DFT results

According to r2SCAN+rVV10, K<sub>2</sub>UGeS<sub>4</sub> (P2/m) has a net magnetic moment μ of 0.0 Bohr magnetons per atom. At the DFT-r2SCAN level, Ti<sub>3</sub>Co<sub>2</sub>Zn<sub>3</sub> (P-62m) shows a net magnetic moment μ of 0.0 Bohr magnetons per atom.